PBEsol run on Ti₄PdS₈ [I4̄m2, no. 119] finished: bulk modulus = 78 GPa
LDA run on Ni3Te2Se4 [C2/m] finished: density of states N(E) averaged over approximately EF ± 0.2 eV = 0.564 states/eV per atom
HISS run on PdAu₂Zn₂(0001) surface [R3̄m, no. 166], 9.5 Å thick film finished: calculated energy band gap = 0.00 eV
PET-OMAD-S (machine-learned potential) run on Ti₆In₆PN₂ [C2/m, no. 12] finished: aggregate shear-wave velocity VS = 2.957 km/s, Debye temperature (elastic) = 379.1 K
TM run on La₄GaSn₃ [Pmm2, no. 25], Pb_{Sn} (site 2 of 3), 1 of 12 replaced finished: density of states N(E) averaged over approximately EF ± 0.4 eV = 0.831 states/eV per atom
HSE06 run on PdAu₃In₃Sn₃ [P3m1, no. 156], neutral V_{In} (next to 1 Au, 3 Pd and 6 Sn), 30-atom host supercell (remark: doubtful) finished: density of states N(E) averaged over approximately EF ± 0.4 eV = 0.328 states/eV per atom
HSE06 run on palladium silicide (Pd₂Si) [P4/nmm, no. 129], (100) surface plane, 9.3 Å thick film finished: WF = 4.69 eV; vs experimental value: Pd2Si (P-62m): work function 5.1 eV (approximate mid-value of reported values)
r2SCAN+D3(BJ)-ATM run on Hf3ZrS5Se3 [P3m1], V substituting for Hf (site 2 of 3), 1 in 9 (remark: doubtful: the moment doesn't fit the electron count, so bands are partly filled on this k-mesh) finished: total spin magnetic moment of the cell = 1.208 μ_B, max. atomic spin moment ms = 1.361 μ_B
HSE06+D3(BJ) run on InSbO₃ [R3̄, no. 148] (remark: doubtful) finished: me* = 1.27 m_0
PET-OMat-S (machine-learned potential) run on W₂Mo(001) surface [Cmcm, no. 63], 4.5 Å thick film finished: surface energy σ = 2.91 J/m²
PBEsol run on Sc₆Al₂O(111) surface [Fm3̄m, no. 225], 10.1 Å thick film finished: surface energy σ = 1.48 J/m²
HSE06 run on Sc₄HfN₅(010) surface [Immm, no. 71], 4.5 Å thick film finished: WF = 2.24 eV